First-principles data

Ti3Pt4Bi4 in I-42m, +2% biaxial strain in the (100) plane, other dimensions held by r²SCAN -> ΔE vs. the undeformed cell 13.06 meV/atom, average of the two in-plane principal stresses (tension taken as positive) 4.503 GPa
intermetallic Nb₂CoCu in No. 139, -1.5% uniaxial strain along [110] by MACE-MPA-0 (machine-learned potential) -> ΔE vs. the undeformed cell 1.725 meV/atom, stress along the uniaxial loading direction (positive for tension) -2.615 GPa